Computed values

Magnesium on the hafnium site (MgHf) in zircon-type HfSiO<sub>4</sub> was studied in r2SCAN, where its shortest Mg–O separation, defect charge 0 equals 2.01 angstrom, its Mg dopant offset from the lattice site at q = 0 equals 0.31 angstrom, its shortest Mg–O separation, defect charge -1 equals 2.01 angstrom and its Mg dopant offset from the lattice site at q = -1 equals 0.15 angstrom.

Dimethylbis(methylcyclopentadienyl)hafnium adsorbed on a full inhibitor layer of acetylacetone (enol) (bound by Hacac + NH2* → C5H7O2* + NH3; 3.4 per nm²), less one molecule per cell, on amorphous Si3N4 with 4.3 NH2 and 4.3 NH per nm² (1.16 nm² cell) was studied in transition-state theory on ωB97M-V//r²SCAN+rVV10 (remark: not checked against measurements; one patch of a glass that a learned potential made; the slab has a lower form; with estimated vibrations), where its Arrhenius parameter E<sub>a</sub> of molecular desorption at 250 °C equals 0.94 eV, its log10[k<sub>des</sub>,mol (s⁻¹)] at 150 °C equals 7.2, its log10[k<sub>des</sub>,mol (s⁻¹)] at 250 °C equals 9.3 and its log10[k<sub>des</sub>,mol (s⁻¹)] at 350 °C equals 10.8.

the 2nd Si-N hydrolysis intermediate (Si nitride model cluster: Si(NH<sub>2</sub>)<sub>3</sub>-N(SiH<sub>3</sub>)<sub>2</sub>, assisting species: NH<sub>3</sub>, solvent: water) (3 further explicit waters, etchant at 1 mol/L, associative path; at this point: adduct) was studied in ωB97M-V/SMD//B3LYP-D4, where its WBI(Si–N_leaving) equals 0.65, its IAO-derived charge of the silicon center equals 1.71 e, its IAO partial charge of the leaving nitrogen atom equals -1.33 e and its new-bond Si–O Wiberg index equals 0.58.

Within ωB97M-V//ωB97X-D3(BJ), the gas-phase abstraction TiCl4 + CH3 → TiCl3 + CH3Cl (remark: this method missed its lab check on activation energies) is found to have a doublet TS enthalpy relative to isolated reactants (T = 298 K) of 43.9 kJ/mol.

Nb on W's site beside N on S's site in free-standing monolayer 2H-WS2 was studied in r²SCAN+rVV10 (remark: not checked against measurements), where its pairing energy for neutral pair from neutral constituents (energy cost of separating the pair) equals 0.35 eV.

Within ωB97M-V//ωB97X-D3(BJ), the gas-phase protolysis MoH2Cp2 + HI → MoHCp2I + H2 is found to have a κ<sub>Eck</sub> at 100 °C for the highest-lying TS of 1.3, a κ<sub>Eck</sub> at 200 °C for the highest-lying TS of 1.2, a κ<sub>Eck</sub> at 300 °C for the highest-lying TS of 1.1 and a κ<sub>Eck</sub> at 400 °C for the highest-lying TS of 1.1.

The reaction HfCp(NMe2)3 → C11H22HfN3* + H* (by C-H scission; HfCp(NMe2)3 = (cyclopentadienyl)tris(dimethylamido)hafnium) at a full inhibitor layer of thiophene (bound by thiophene → C4H4S*; 2.7 per nm²) on clean W(110) surface (simulation cell cross-section 1.48 nm²) was studied in rev-vdW-DF2//r²SCAN+rVV10 (remark: not checked against measurements), where its transition-state energy referenced to the reactants at infinite separation equals 0.28 eV, its transition-state energy relative to the adsorbed state equals 1.14 eV and its transition-state destabilization by the inhibitor (positive if raised), inhibited minus uninhibited surface at their respective best sites equals 2.95 eV.

Mn on Ga's site in zinc-blende GaAs in F-43m was studied in DD-RSH-CAM (remark: this method missed its lab check), where its most positive stable charge equals 0.00 e and its lowest charge state that is stable equals -1 e.

monoclinic P21/c ZrO<sub>2</sub> with 3.12% cation-site Ca doping and 1.56% of O sites vacant for charge compensation (Zr<sub>31</sub>CaO<sub>63</sub> SQS supercell, one configuration, matched to the polar phase's (111) plane at +1% biaxial strain, own lowest-energy orientation) was studied in r²SCAN+rVV10 (remark: not checked against measurements), where its pseudocubic lattice parameter, shortest axis equals 4.963 angstrom, its intermediate pseudo-cubic cell parameter equals 5.115 angstrom and its max(a<sub>pc</sub>, b<sub>pc</sub>, c<sub>pc</sub>) equals 5.324 angstrom.

the AlCl⁺ + PH<sub>3</sub> + 2e⁻ channel in electron ionization of gas-phase AlCl(PH<sub>3</sub>) was studied in B2GP-PLYP-D3(BJ)//ωB97X-D3(BJ) (remark: not checked against measurements), where its thermodynamic threshold (T = 0 K) equals 9.26 eV.

the SiHN(C(CH<sub>3</sub>)(NCH<sub>3</sub>))(CH<sub>3</sub>) surface species on ruthenium (0001) was studied in optB88-vdW//rev-vdW-DF2 (remark: the same calculation in rev-vdW-DF2 missed its lab check), where its energy of formation from CH<sub>4</sub>(g), NH<sub>3</sub>(g), SiH<sub>4</sub>(g) and H<sub>2</sub>(g) equals 1.11 eV.

O<sub>2</sub> adsorbate on a bare m-ZrO<sub>2</sub>(-111) slab (not dissociated, surface concentration 0.75E14 cm-2) was studied in ωB97M-V//r²SCAN+rVV10 (remark: not checked against measurements), where its E<sub>slab</sub>+ads − E<sub>slab</sub> − E<sub>ads</sub>,free equals -0.25 eV.

Within LDA, rs-MgO (16-f.u. supercell, 4 Mg replaced with Be) (one quasi-random cell, (111) film at +1% biaxial strain, space group P1, pseudocubic axes a ≤ b ≤ c, single domain at 0 K and fixed strain) (remark: the same calculation in r2SCAN+rVV10 missed its lab check; for one orientation of the dopants; r2SCAN+rVV10 misses the rise in permittivity seen in real (Be,Mg)O films) is found to have a directionally averaged static relative permittivity ε<sub>r</sub> of 9.95, a static relative permittivity along the film normal of 9.31, a static dielectric constant along a of 9.64, a zero-frequency dielectric constant for E ∥ b of 10.0 and a static ε<sub>r</sub> along c of 10.2.

the reaction H2O* + O* → 2 OH* on Mo(110) precovered with 10.7 O per nm² (cell cross-section 1.12 nm^2) was studied in r²SCAN+rVV10//rev-vdW-DF2 (remark: the same calculation in rev-vdW-DF2 missed its lab check on clean surfaces' barriers; the layer has a lower arrangement that the search missed), where its reverse barrier referenced to the products adsorbed separately equals 0.99 eV and its TS energy shift, covered minus clean surface, gas-referenced equals 0.58 eV.

An O atom (neighbours Ga at 1.91 Å (which has 5 O), Zn at 2.01 Å (4 O), In at 2.17 Å (5 O), In at 2.21 Å (5 O); 2.6 Å from the defect) at an O vacancy (charge +2; the missing O was bonded to 2 In, 1 Ga and 1 Zn; nearest metals In at 2.3 Å, Zn at 2.4 Å, In at 2.5 Å, Ga at 2.8 Å and Zn at 3.3 Å) in amorphous InGaZnO4 was studied in HSE06 ΔSCF on r²SCAN geometries (remark: not checked against measurements; a learned potential made the glass; without the cell's charged background, about 0.2 eV higher per unit of positive charge), where its oxygen 1s core-level binding energy minus its mean value in the film without defects equals 1.16 eV.

rock-salt AlN doped with 16.7 at.% In (cation basis) (unstressed, disorder represented by a single Al<sub>40</sub>In<sub>8</sub>N<sub>48</sub> quasirandom cell) was studied in r²SCAN+rVV10, where its average Bader charge of Al equals 2.53 e, its average Bader charge of In equals 1.74 e and its average Bader charge of N equals -2.40 e.

Within r2SCAN, a potassium–carbon defect pair (K<sub>i</sub>–C<sub>Si</sub>) in alpha-quartz SiO<sub>2</sub> (charge +1, C1 symmetry, local vibrational mode: the 2nd highest of 4, in a phonon gap) (remark: may depend on the cell's size and k-points) is found to have a fraction of the mode's kinetic energy localized on the defect's C atom of 0.55, a fraction of the mode's kinetic energy on a nearby O atom of 0.07, a proportion of the vibrational mode's kinetic energy carried by an O neighbour 1.43 Å away from the C of the defect (greater share of 2 such neighbours) of 0.06, a KE(O)/KE(mode) for O at 1.43 Å from defect C (lower ratio of 2 such atoms) of 0.04, a proportion of the vibrational mode's kinetic energy carried by an O neighbour 1.36 Å away from the C of the defect (greater share of 2 such neighbours) of 0.04 and a fraction of the mode's kinetic energy on a nearby Si atom of 0.02.

the gas-phase dissociative ionization e⁻ + Si(nPr)F2 → SiF2 + nPr⁺ (rearranged) + 2 e⁻ was studied in CCSD(T)//ωB97X-D3(BJ) (remark: not checked against measurements), where its thermodynamic threshold (T = 0 K) equals 8.89 eV.

The reaction O(g) → O(surface) on 4H-SiC(0001), with one H on each top Si atom, after adsorbing 12.2 O per nm² (0.98 nm^2 surface supercell) was studied in rev-vdW-DF2//r²SCAN+rVV10 (remark: r2SCAN+rVV10 missed its lab check on metals; a rebuilt layer, which a real surface needn't reach; on the hexagonally stacked one of this polytype's two terraces), where its coverage-averaged reaction energy, 0 → this coverage equals -7.31 eV.

Within r²SCAN+rVV10//rev-vdW-DF2, cyclo[CCCH<sub>2</sub>CH<sub>2</sub>CCCH<sub>2</sub>CH]* → cyclo[CCCH<sub>2</sub>CHCCCHCH<sub>2</sub>]* + H* on Ir(211) (remark: not checked against measurements) is found to have a Δ<sub>r</sub>E for separately adsorbed species of -0.29 eV.

Within CCSD(T)//PBE0-D3(BJ), the gas-phase reaction ZnI2 + NH3 → ZnI(NH2) + HI (remark: not checked against measurements) is found to have a reaction enthalpy at 298 K of 123.6 kJ/mol.

Within ωB97X-D3(BJ), gaseous Ir(O2CH)2⁺ (triplet, cation of: bis(formato)iridium) is found to have an iridium–oxygen distance (centre to ligand) of 2.015 angstrom, an O-Ir-O bond angle (min.) of 64 degrees and a max. bond angle O-Ir-O of 180 degrees.

Within LDA + Kubo-Greenwood on PBEsol geometries, amorphous solid Ta<sub>54</sub>Al<sub>36</sub>C<sub>10</sub> (generated by the melt-quench method, ionic motion neglected) (remark: the same calculation in r2SCAN missed its lab check on glasses; a learned potential made the glass) is found to have a residual electrical resistivity of 182 micro-ohm cm.

free-electron attachment to gas-phase Mo(PH<sub>3</sub>) producing the atomic molybdenum anion and neutral PH<sub>3</sub> was studied in ωB97M-V//ωB97X-D3(BJ) (remark: not checked against measurements; a species has a lower, rearranged form), where its thermodynamic threshold (T = 0 K) equals -0.50 eV.

Within a collision-limit estimate on CCSD(T)//PBE0-D3(BJ), the gas-phase reaction SiH3(NC4H8) → SiH3 + NC4H8 (NC4H8: pyrrolidino) (remark: not checked against measurements) is found to have an upper bound on log10(k∞/s⁻¹) at 200 °C of -22.1, an upper bound on log10(k∞/s⁻¹) at 300 °C of -15.0 and an upper bound on log10(k∞/s⁻¹) at 400 °C of -10.0.

Within transition-state theory on r²SCAN+rVV10, the reaction Si-H* + Ru(EtCp)2 → Si-Ru(EtCp)* + EtCpH (Ru(EtCp)2 = bis(ethylcyclopentadienyl)ruthenium) at a full inhibitor layer of (dimethylamino)trimethylsilane (bound by SiMe3(NMe2) + H* → SiC3H9* + C2H7N; 3.4 per nm²), less one molecule per cell, on Si(100)(2×1) saturated with one OH/H pair per dimer (all OH on one side of the row) (1.18 nm² slab cell, gas phase at 10 Pa) (remark: not checked against measurements; with estimated vibrations) is found to have an activation energy for reaction out of the adsorbed state from the Arrhenius equation at 250 °C of 3.51 eV, a log10 of the first-order pre-exponential factor for reaction of the adsorbed species in s⁻¹ at 250 °C of 11.1, a base-10 logarithm of the unimolecular rate constant from the adsorbed state in s⁻¹ at 250 °C of -22.7, a log10 k<sub>r</sub> (reverse reaction, k<sub>r</sub> in s⁻¹) at 250 °C of 2.8 and a log10 of the reactive uptake coefficient at 250 °C of -33.1.

Within scalar-relativistic Hartree-Fock, an isolated system of one neutral hydrogen atom and one neutral lead atom (most stable electronic state found, E = 0 for the dissociated atoms) (remark: not checked against measurements) is found to have an interaction potential at an internuclear distance of 0.3 Å of 558.1 eV, an interaction potential at an internuclear distance of 0.35 Å of 387.7 eV and an interaction potential at an internuclear distance of 0.4 Å of 276.0 eV.

Within rev-vdW-DF2, ligand loss from Al(CH<sub>3</sub>CH(CH<sub>2</sub>)CH<sub>3</sub>)2Br* to give Al(CH<sub>3</sub>CH(CH<sub>2</sub>)CH<sub>3</sub>)Br* and CH<sub>3</sub>CH(CH<sub>2</sub>)CH<sub>3</sub>* on aluminum-terminated γ-TiAl(110) (remark: this method puts whole depositions too far uphill) is found to have a Δ<sub>r</sub>E for separately adsorbed species of -0.12 eV.

Within HSE06, an O vacancy near the interface of HfO2/SiO2 on Si(110) (2.2 Å into the amorphous SiO2 from interface 2, the first interface of SiO2 with HfO2, at a site bonded to 1 Hf + 1 Si) (remark: one site in one model) is found to have a net spin magnetic moment in charge state +2 of 0.00 μ_B and a shortest Si-Hf distance across the vacancy in charge state +2 of 4.49 angstrom.

the SiH(OSiH<sub>3</sub>)<sub>2</sub>–OSiH<sub>3</sub> + HF/H<sub>3</sub>O⁺ reaction in water (Si–O cleavage, cluster model of hydrogen silsesquioxane) (associative reaction path, 1 M etchant as a preformed complex, 3 added explicit waters) was studied in PBE0-D3(BJ)/SMD//B3LYP-D4 (remark: this method missed its lab check), where its ΔG‡ at 25 °C (maximum rise in G from the reactants or any prior minimum) equals 80.3 kJ/mol and its log10(k<sub>Eyring</sub>/s⁻¹) per bond at 25 °C with 1 mol/L pre-associated etchant equals -1.3.

the gas-phase dissociative electron attachment e⁻ + Te(tBu)F → TeF⁻ + tBu was studied in B2GP-PLYP-D3(BJ)//ωB97X-D3(BJ) (remark: not checked against measurements), where its thermodynamic threshold (T = 0 K) equals 0.05 eV.

Within harmonic transition-state theory on optB88-vdW//rev-vdW-DF2, the reaction Si2* → 2 Si* on Si-terminated tetragonal WSi2(112) (remark: the same calculation in rev-vdW-DF2 missed its lab check on barriers; the saddle has no imaginary mode on a rigid slab; the surface itself rearranges) is found to have a log10 of the backward rate constant in site⁻¹ s⁻¹ at 300 °C and unit coverages of 12.5.